Computed values

In6P5As in Pmm2, orthorhombic, neutral phosphorus vacancy defect (site 1 of 3), 24 atoms per supercell
functional: DD-RSH-CAM
calculated widest gap near the Fermi level: 0.400 eV
calculated gap between filled and empty levels: 0.000 eV

Ag4HgGe2S7 in Cc, monoclinic, substitutional platinum on the silver site (site 4 of 4), 1 in every 8 substituted
functional: r2SCANh
calculated widest gap near the Fermi level: 0.813 eV
calculated gap between filled and empty levels: 0.813 eV
net spin moment of the cell: 1 μB
largest spin moment on one atom: 0.481 μB

Sc4HfTiO10 in Cm, monoclinic, neutral oxygen vacancy defect (site 5 of 10), 48 atoms per supercell
functional: BEEF-vdW
calculated widest gap near the Fermi level: 3.049 eV
calculated gap between filled and empty levels: 0.193 eV

GaAl5PAs5 in Pmm2, orthorhombic
functional: GW (G₀W₀@PBEsol)
calculated widest gap near the Fermi level: 1.594 eV
calculated gap between filled and empty levels: 1.594 eV

Zn2SnSiAs4 in I-4, tetragonal, substitutional germanium on the silicon site, 1 in every 4 substituted
functional: HSE06 hybrid DFT
calculated widest gap near the Fermi level: 1.268 eV
calculated gap between filled and empty levels: 1.268 eV

SnGe2Si7 in Imm2, Ga substituting for Si (site 4 of 7), 1 in 35
functional: HSE06 hybrid DFT
calculated widest gap near the Fermi level: 0.592 eV
calculated gap between filled and empty levels: 0.000 eV

orthorhombic ZnSiN2 in Pna21, Ni substituting for Si, 1 in 8
functional: HSE06 hybrid DFT
calculated widest gap near the Fermi level: 1.804 eV
calculated gap between filled and empty levels: 0.801 eV
net spin moment of the cell: 2 μB
largest spin moment on one atom: 1.506 μB

chalcopyrite copper indium telluride
functional: r2SCAN meta-GGA
calculated widest gap near the Fermi level: 0.430 eV
calculated gap between filled and empty levels: 0.430 eV
measured: band gap = 0.95 eV (chalcopyrite, 298 K)

Sc5AlN6 in Cmmm
functional: r2SCAN50
calculated widest gap near the Fermi level: 4.003 eV
calculated gap between filled and empty levels: 4.003 eV

AuCoF6, neutral Au vacancy in a sheet, 32-atom cell
functional: HSE06 hybrid DFT
calculated widest gap near the Fermi level: 2.361 eV
calculated gap between filled and empty levels: 0.000 eV
net spin moment of the cell: 13 μB
largest spin moment on one atom: 2.679 μB

Y2MnSe4 in I4_1/amd, tetragonal
functional: mBEEF
calculated widest gap near the Fermi level: 1.260 eV
calculated gap between filled and empty levels: 1.260 eV

stannite-type copper cadmium tin sulfide, substitutional silicon on the copper site, 1 in every 8 substituted
functional: r2SCAN+SOC
calculated widest gap near the Fermi level: 0.401 eV
calculated gap between filled and empty levels: 0.000 eV
measured: undoped Cu2CdSnS4 (stannite, I-42m): band gap = 1.29 eV (direct)